First-principles data

formula  case  functional  remark  net Pt gain per ALD cycle at a substrate temperature of 400 °C [atoms/nm²]  net Si gain per ALD cycle at a substrate temperature of 400 °C [atoms/nm²]
thermal ALD of PtSi on Si-terminated PtSi(011) (axes b < a < c) from Pt(acac)2, then Si2H6  doses: 10 Pa for 2 s then 100 Pa for 10 s, with 5 s purges, acac: acetylacetonate  a mean-field microkinetic model on rev-vdW-DF2 (worse than guessing on published processes)  this model missed its lab check; the model has no sink for the precursor's carbon, so any that stays limits growth; saturation is unsure, as dense layers rebuild the surface; no growth of PtSi, with solid SiO2 favoured; that may be false, as this functional puts deposition too far uphill  0.00  0.00